Computed values

Task: estimate the r2SCAN result for Rb₂GdGaSi₄O₁₂ in C2/c.
Answer: energy above hull 0.0 meV/atom, cohesive energy 6.00 eV/atom and density 3.78 g/cm³

Task: estimate the r2SCAN result for Ta₄SiSe₈ in F4̄3m.
Answer: permittivity at 633 nm (ε1) 9.4 and permittivity at 633 nm (ε2) 10

Task: estimate the HSE06 result for PrBi₂O₄Cl in P4/mmm (remark: 4f levels left out).
Answer: computed band gap 2.22 eV

Q: What does r2SCAN give for Ta₆NbMo in Cmmm?
A: The computed band gap is 0.00 eV.

Q: What does r²SCAN shifted to the HSE06 gap give for Na₃Dy₃HfS₈ in R3̄m?
A: The refractive index at long wavelengths is 2.27, the electronic permittivity is 5.15, the refractive index at 589 nm is 2.40, the birefringence at long wavelengths is 0.167, the birefringence at 589 nm is 0.214 and the Abbe number is 13.

Q: What does r2SCAN give for Ti₆MoGa in P6̄m2?
A: The field gradient Vzz (Mo) is 2.79 ×10²¹ V/m², the field gradient's asymmetry (Mo) is 0.00, the quadrupole coupling size (Mo) is 1.48 MHz, the highest NQR line (Mo) is 0.445 MHz, the field gradient Vzz (Ga) is -1.76 ×10²¹ V/m² and the field gradient's asymmetry (Ga) is 0.00.

Q: What does r2SCAN give for Zr3NiIr2ZnGa2 in Amm2?
A: The absorption of a small sphere in water (400 to 700 nm) is 12 μm²/μm³ and the absorption of a small sphere in water (700 to 1350 nm) is 4.7 μm²/μm³.

Task: estimate the r2SCAN result for Mg2Pd9Bi in P4/mmm.
Answer: interband ε2 (3 eV) 12 and interband ε2 (5 eV) 5.3